Simulation summary

| Compound | Symmetry | System | Functional | Remark | Substitution energy E_sub [eV] |
|---|---|---|---|---|---|
| ScHfPd6 | P63/mmc, hexagonal | Mn_{Sc} center, 1 in 4 | r2SCAN meta-GGA | - | 2.3 |
| NiCuZnAl | P4mm, tetragonal | Pb_{Al} center, 1 in 8 | HSE06 hybrid DFT | doubtful: it includes the strain energy of another functional's geometry | 2.5 |
| wurtzite-stannite Ag2HgSnS4 | - | In_{Sn} center, 1 in 4 | DFT (PBEsol) | - | 0.1 |
| Cu2NiZnTe4 | I-42m, tetragonal | P_{Te} center, 1 in 16 | r2SCAN meta-GGA | - | 0.7 |
| Ni3Bi2Se2 | I213, cubic | P_{Se} center, 1 in 8 | HSE06 hybrid DFT | doubtful: it includes the strain energy of another functional's geometry | 0.6 |
| AuIn3SnSb | Pmm2 | Ge substituting for Sn, 1 in 4 | OFR2 | doubtful: it includes the strain energy of another functional's geometry | 0.1 |
| CsInBr3 | R-3, rhombohedral | Cd_{In} center (site 1 of 2), 1 in 6 | DFT-LDA | doubtful: it includes the strain energy of another functional's geometry | -0.1 |
| Ti3Ta2C4 | C2/m, monoclinic | Pb_{Ta} center, 1 in 6 | DFT (PBEsol) | - | 5.3 |